Calculations on the (001) surface of CoPt2 (I4_1/amd) (17.2 Å slab) with PBEsol+DMFT yield a maximum long-time d-shell magnetic moment in the paramagnetic phase of 1.908 Bohr magnetons and a highest instantaneous on-site magnetic moment of the d electrons of 2.034 Bohr magnetons. With PBEsol+DMFT, we obtain for Fe7Ir (I4/mmm) a maximum long-time d-shell magnetic moment in the paramagnetic phase of 2.212 Bohr magnetons and a highest instantaneous on-site magnetic moment of the d electrons of 2.574 Bohr magnetons.